DFT results

[PBEsol] KBiRu2O6 (Imm2), -4.5% uniaxial strain along [001], other dimensions held: density of states within about 0.2 eV of the Fermi energy = 0.606 states/eV per atom, spin polarization near the Fermi level = -8.82 %, maximum local spin moment = 0.915 μ_B
[LDA] marcasite FeTe2 (remark: doubtful): density of states within about 0.2 eV of the Fermi energy = 0.163 states/eV per atom
[LDA] InAlSe2Te (Cm): density of states within about 0.2 eV of the Fermi energy = 0.155 states/eV per atom
[r2SCAN] ordered Ti3In0.5Al0.5C (P4/mmm), +4.5% shear strain between [001] and [100]: density of states within about 0.2 eV of the Fermi energy = 0.620 states/eV per atom, strain energy Es = 8.610 meV per atom, shear stress component = 4.127 GPa